Simulation summary

Task: estimate the PBE0-D3(BJ) result for the gas-phase reaction As(NH2)3 → As(NH2)2 + NH2.
Answer: As-L bond length in the reactant (L = leaving ligand, bound through N) 1.856 Å, Σ(Wiberg-Mayer bond orders) to the leaving ligand 0.90, relaxed force constant (1/compliance constant) of the scissile bond 304 N/m, sum of Bader atomic charges over the leaving ligand in the reactant -0.48 e and electronic dissociation energy to frozen fragments 329 kJ mol⁻¹